{"formula": "ordered Zr0.75Ti0.25O2", "sg": "Cmmm", "xc": "PBEsol", "bulk modulus K [GPa]": 214}
{"formula": "CLu2N2O2", "sg": "P6_3/mmc", "case": "using the In2CN2O2 cell parameters", "xc": "PBEsol", "bulk modulus K [GPa]": 163}
{"formula": "In5La4O13", "sg": "Pbam", "xc": "r²SCAN", "bulk modulus K [GPa]": 145}
{"formula": "ordered MnSe0.5Te0.5", "sg": "Cm", "xc": "PBEsol", "bulk modulus K [GPa]": 40}
{"formula": "AlCoIrTi", "sg": "P4_222", "case": "using the TiCoNiAl cell parameters", "xc": "r²SCAN", "bulk modulus K [GPa]": 290}
{"formula": "Bi2KLaLi2", "sg": "P-3m1", "xc": "r²SCAN", "bulk modulus K [GPa]": 24}
{"formula": "AsBa2BiCa2S", "sg": "I4mm", "xc": "MACE-MPA-0+D3(BJ) (machine-learned potential)", "bulk modulus K [GPa]": 36}
{"formula": "NbPt7", "sg": "Fm-3m", "xc": "GFN1-xTB (tight binding)", "bulk modulus K [GPa]": 176}
{"formula": "NbAu3", "sg": "Pmmn", "xc": "PBEsol", "bulk modulus K [GPa]": 196}
{"formula": "Al2As5In2Sc", "sg": "R3m", "xc": "PET-OMAD-S (machine-learned potential)", "bulk modulus K [GPa]": 60}
{"formula": "Se6SnTaZr", "sg": "Cm", "case": "using the ZrTaSnS6 cell parameters", "xc": "rVV10", "bulk modulus K [GPa]": 73}
{"formula": "Au2Ag3", "sg": "R-3m", "xc": "SevenNet-l3i5 (machine-learned potential)", "bulk modulus K [GPa]": 114}